DFT results

PET-OMat-S (machine-learned potential) predicts that Ti2NbCo2Al3 [Pmm2] has a G_Hill of 56.97 GPa, an E_Hill of 149.7 GPa, a Hill-averaged Poisson ratio of 0.314, a polycrystalline longitudinal elastic wave velocity vl of 6.182 km/s, a polycrystalline shear wave velocity of 3.220 km/s and a Debye temperature from elastic constants of 438.5 K.
PET-OMAD-S (machine-learned potential) gives B₂GaN₂P [P3m1] a G_Hill of 111.2 GPa, an E_Hill of 282.1 GPa, an elastic stiffness constant C11 of 317.4 GPa, an elastic stiffness constant C12 of 160.5 GPa, an elastic stiffness constant C13 of 94.27 GPa and an elastic stiffness constant C33 of 507.0 GPa.